formula	system	method	remark	result
reaction Ni(acac)2* → Ni(acac)* + acac* on Al/Ni-terminated NiAl(110) precovered with 1.2 acac per nm²	1.64 nm² cell, acac: acetylacetonate	harmonic transition-state theory on RPBE//rev-vdW-DF2	the barrier may be far too high, as the path may not begin at the reactant's lowest pose; the path may rise further; only an estimate, as no saddle converged; may be too fast, as any rise to the separated fragments isn't counted	log10 of the reactive uptake coefficient at 300 °C, excluding site blocking by the layer -17.9
formation of HCO* and OH* from HCOOH* on ruthenium (0001) precovered with C₂H₅ at an areal density of 4.9 × 10¹⁴ cm⁻²	lateral cell area: 1.02 nm²	harmonic transition-state theory on rev-vdW-DF2	this method missed its lab check on clean surfaces' barriers; the layer has a lower arrangement that the search missed; the search may have missed a lower arrangement of the layer; any barrier to entering the layer is left out	log10 of the reactive uptake coefficient at 300 °C, excluding site blocking by the layer -1.3
splitting of surface-bound H₂O₂ into surface-bound OOH and H on the rhodium (111) surface already carrying 1.9 cyclopentadienyl ligands per square nanometer	lateral cell area: 1.57 nm²	harmonic transition-state theory on rev-vdW-DF2	this method missed its lab check on clean surfaces' barriers; any barrier to entering the layer is left out; may be too fast, as any rise to the separated fragments isn't counted; a reactant or product has no intact minimum; further bonds break past the saddle	log10 of the reactive uptake coefficient at 300 °C, excluding site blocking by the layer -0.3
dissociation of adsorbed CH₃OH into adsorbed CH₂OH and H on the Ir(211) surface precovered with 1.6 MeCp ligands per nm²	lateral cell area: 1.82 nm²	harmonic transition-state theory on RPBE//rev-vdW-DF2	any barrier to entering the layer is left out	log10 of the reactive uptake coefficient at 300 °C, excluding site blocking by the layer -8.5
SiH₃N(CH₃)₂* → SiH₂N(CH₃)₂* + H* step on a NiSi(111) slab with Ni/Si termination and 1.9 Me-amd per nm² already adsorbed	1.54 nm² cell, Me-amd: N,N'-dimethylacetamidinate	harmonic transition-state theory on RPBE//rev-vdW-DF2	the layer rearranges into a higher form than its reference, and a lower one may exist; the search may have missed a lower arrangement of the layer; may be too fast, as any rise to the separated fragments isn't counted	log10 of the reactive uptake coefficient at 300 °C, excluding site blocking by the layer -12.6
SiH₃CH₃(ads) → SiH₂CH₃(ads) + H(ads) on Mo₃Si(110) (Si termination, F precoverage 17.7 nm⁻²)	lateral cell area: 1.35 nm²	harmonic transition-state theory on RPBE//rev-vdW-DF2	the surface itself rearranges; the layer rearranges into a higher form than its reference, and a lower one may exist	log10 of the reactive uptake coefficient at 300 °C, excluding site blocking by the layer -32.4
the reaction Ni(CO)4* → Ni(CO)3* + CO* on Ni-terminated δ-Ni2Si(100) (axes b < a < c) precovered with 5.7 CH3 per nm²	1.05 nm² cell	harmonic transition-state theory on RPBE//rev-vdW-DF2	the layer rearranges into a higher form than its reference, and a lower one may exist; the saddle is mainly another motion than the bond's breaking; may be too fast, as any rise to the separated fragments isn't counted	log10 of the reactive uptake coefficient at 300 °C, excluding site blocking by the layer -12.2
SiH₃N(CH₃)₂* dissociation to N(CH₃)₂* and SiH₃* on the Si-terminated TaSi₂(101̄2) surface at a precoverage of 6.5 I nm⁻²	lateral cell area: 1.53 nm²	harmonic transition-state theory on rev-vdW-DF2	this method missed its lab check on clean surfaces' barriers; the surface itself rearranges; the layer rearranges into a higher form than its reference, and a lower one may exist; the search may have missed a lower arrangement of the layer; may be too fast, as any rise to the separated fragments isn't counted	log10 of the reactive uptake coefficient at 300 °C, excluding site blocking by the layer -28.4
the reaction SiH3Cl* → SiH2Cl* + H* on Si-terminated tetragonal MoSi2(112) precovered with 16.9 F per nm²	1.24 nm² cell	harmonic transition-state theory on RPBE//rev-vdW-DF2	the layer has a lower arrangement that the search missed; the surface itself rearranges; the layer rearranges into a higher form than its reference, and a lower one may exist; may include a further rebuilding of the surface	log10 of the reactive uptake coefficient at 300 °C, excluding site blocking by the layer -27.3
reaction Si2H6* → SiH3SiH2* + H* on Si-terminated MnP-type RhSi(011) (axes b < a < c) precovered with 4.4 PF3 per nm²	lateral cell area: 1.58 nm²	harmonic transition-state theory on RPBE//rev-vdW-DF2	any barrier to entering the layer is left out	log10 of the reactive uptake coefficient at 300 °C, excluding site blocking by the layer -13.3
reaction Al(C2H5)3* → Al(C2H5)2* + C2H5* on Al-terminated θ-CuAl2(001) precovered with 2.2 Me-amd per nm²	1.83 nm² cell, Me-amd: N,N'-dimethylacetamidinate	harmonic transition-state theory on RPBE//rev-vdW-DF2	the layer has a lower arrangement that the search missed; the barrier may be too high, as the path starts above the reactants' lowest state; the saddle has no imaginary mode on a rigid slab; the layer rearranges into a higher form than its reference, and a lower one may exist; may be too fast, as any rise to the separated fragments isn't counted	log10 of the reactive uptake coefficient at 300 °C, excluding site blocking by the layer -28.4
decomposition of RuF₅* to RuF₄* + F* on Ru/Si-terminated RuSi(110) in the CsCl structure type, preloaded with 6.2 Cl/nm²	lateral cell area: 0.97 nm²	harmonic transition-state theory on optB88-vdW//rev-vdW-DF2	the same calculation in rev-vdW-DF2 missed its lab check on clean surfaces' barriers; the saddle has no imaginary mode on a rigid slab; the surface itself rearranges; the search may have missed a lower arrangement of the layer; may be too fast, as any rise to the separated fragments isn't counted	log10 of the reactive uptake coefficient at 300 °C, excluding site blocking by the layer 0.0
formation of Al(CH₃)Cl* and CH₃* from Al(CH₃)₂Cl* on the Al/Ir-terminated (110) facet of IrAl already carrying 15.6 Ir adatoms per nm²	lateral cell area: 1.02 nm²	harmonic transition-state theory on RPBE//rev-vdW-DF2	may be too fast, as any rise to the separated fragments isn't counted; further bonds break past the saddle	common logarithm of the reaction probability per molecule striking the surface from the gas at 300 °C 0.0
the reaction RuCl4* → RuCl3* + Cl* on Al-terminated RuAl(100) precovered with 2.8 CH3CH(CH2)CH3 per nm²	1.07 nm² cell	harmonic transition-state theory on r²SCAN+rVV10//rev-vdW-DF2	the same calculation in rev-vdW-DF2 missed its lab check on clean surfaces' barriers; may be too fast, as any rise to the separated fragments isn't counted; may be bound too weakly, as this method favours another spin	log10 of the reactive uptake coefficient at 300 °C, excluding site blocking by the layer 0.0
decomposition of adsorbed Mo(CO)₆ to adsorbed Mo(CO)₅ and CO over the molybdenum (110) surface with 9.1 preadsorbed CO per square nanometer	lateral cell area: 1.75 nm²	harmonic transition-state theory on optB88-vdW//rev-vdW-DF2	the same calculation in rev-vdW-DF2 missed its lab check on clean surfaces' barriers; any barrier to entering the layer is left out; may be too fast, as any rise to the separated fragments isn't counted	log10 of the reactive uptake coefficient at 300 °C, excluding site blocking by the layer 0.0
reaction AlI₃* → AlI₂* + I* on Al/Rh-terminated RhAl(110) precovered with 4.9 I per nm²	lateral cell area: 1.01 nm²	harmonic transition-state theory on optB88-vdW//rev-vdW-DF2	the same calculation in rev-vdW-DF2 missed its lab check on clean surfaces' barriers; the barrier may be too high, as the path starts above the reactants' lowest state; any barrier to entering the layer is left out; no saddle, and the path may rise further; may be too fast, as any rise to the separated fragments isn't counted	log10 of the reactive uptake coefficient at 300 °C, excluding site blocking by the layer -3.5